gaseous CMe⁺, singlet, cation of: methylcarbon / ωB97X-D3(BJ) / Hirshfeld charge on the central carbon 0.43 e / charge on the methyl ligand from Hirshfeld population analysis 0.57 e